MACE-MPA-0+D3(BJ) (machine-learned potential) run on lanthanum scandium aluminum oxide (LaScAl2O6) (P4/mmm, No. 123) finished: bulk modulus B_0 = 207 GPa
PET-OMat-S (machine-learned potential) run on In2GaAsSb2 (Imm2, No. 44) finished: bulk modulus B_0 = 42 GPa
DFT-PBE run on GaAlAsSb (P3m1), on the lattice of GaAlPSb finished: bulk modulus B_0 = 71 GPa
DFT-PBEsol run on gallium antimonide (GaSb) (F-43m, No. 216), at the lattice parameters of InSb finished: bulk modulus B_0 = 17 GPa; vs experiment: GaSb (6-coordinate): bulk modulus = 58.8 GPa (high-pressure phase)